DFT results

| Formula | Symmetry | Case | Functional | Remark | Result |
|---|---|---|---|---|---|
| Mg5In | P-62m | +2.4% biaxial strain in the (0001) plane | DFT-PBE | - | length of lattice vector a 5.690 Å; cell parameter along the c axis 5.060 Å; density 2.766 g/cm^3; avg. NN distance rNN 3.161 Å; min. In–1NN distance 3.161 Å; maximum distance from In to its first-shell neighbors 3.285 Å |
| Al8P2As3Sb3 | P3m1 | +1.2% uniaxial strain along [0001] | DFT-r2SCAN | - | length of lattice vector a 4.089 Å; cell parameter along the c axis 27.40 Å; density 3.633 g/cm^3; avg. NN distance rNN 2.491 Å; min. Al–1NN distance 2.393 Å; maximum distance from Al to its first-shell neighbors 2.688 Å |
| ordered Ge₀.₅Si₁.₅C₃ | R3m, No. 160 | pressurized to 1 GPa | rev-vdW-DF2 | - | length of lattice vector a 2.810 Å; cell parameter along the c axis 44.19 Å; density 3.773 g/cm^3; avg. NN distance rNN 1.742 Å; min. Si–1NN distance 1.816 Å; maximum distance from Si to its first-shell neighbors 2.381 Å |
| In₃P₂Sb | F222, No. 22 | - | DFT-PBE | - | length of lattice vector a 6.179 Å; cell length b 6.181 Å; cell parameter along the c axis 18.58 Å; density 4.945 g/cm^3; avg. NN distance rNN 2.648 Å |
| Rh₂IrGdGe₂ | Imma, No. 74 | - | PBE+U | - | length of lattice vector a 7.520 Å; cell length b 9.808 Å; cell parameter along the c axis 5.634 Å |
| AlNi₃Fe₃Sb | Amm2, No. 38 | -1.5% (001) biaxial strain | DFT-PBEsol | - | length of lattice vector a 4.058 Å; cell length b 5.045 Å; cell parameter along the c axis 9.218 Å; density 8.664 g/cm^3; avg. NN distance rNN 2.449 Å; min. Al–1NN distance 2.502 Å |
| GaMo₄Se₄S₄ | Cm, No. 8 | uniaxially strained by -2.25% along [001] | DFT-PBEsol | - | length of lattice vector a 11.93 Å; cell length b 7.054 Å; cell parameter along the c axis 6.772 Å; density 6.278 g/cm^3; avg. NN distance rNN 2.361 Å; min. Mo–1NN distance 2.319 Å |
| NbGaC₂ | P6₃mc, No. 186 | - | DFT-PBEsol | - | length of lattice vector a 3.455 Å; cell parameter along the c axis 10.29 Å; density 5.826 g/cm^3; avg. NN distance rNN 2.024 Å |
| Si₂GeO₆ | C2, No. 5 | -1.6% (010) biaxial strain | DFT-PBE | - | length of lattice vector a 8.665 Å; cell length b 5.030 Å; cell parameter along the c axis 5.483 Å; density 3.124 g/cm^3; avg. NN distance rNN 1.644 Å; min. O–1NN distance 1.627 Å |
| ordered PtSSe₀.₅Te₀.₅ | Cm, No. 8 | uniaxially strained by -2% along [010] | PBE+D3(BJ) | - | length of lattice vector a 11.70 Å; cell length b 3.673 Å; cell parameter along the c axis 11.89 Å; density 9.317 g/cm^3; avg. NN distance rNN 2.470 Å; min. S–1NN distance 2.393 Å |
| In2SeS | P-3m1 | -0.5% biaxial strain in the (0001) plane | PBE+D3(BJ) | - | length of lattice vector a 3.926 Å; cell parameter along the c axis 16.45 Å; density 5.154 g/cm^3; avg. NN distance rNN 2.587 Å; min. S–1NN distance 2.541 Å; maximum distance from S to its first-shell neighbors 2.541 Å |
| ordered AgCoAl₀.₅Ga₀.₅O₃ | Pmm2, No. 25 | +1.2% (001) biaxial strain | DFT-PBE | not the ground state | length of lattice vector a 3.394 Å; cell length b 3.891 Å; cell parameter along the c axis 10.75 Å; density 6.154 g/cm^3; avg. NN distance rNN 2.009 Å; min. Ga–1NN distance 1.891 Å |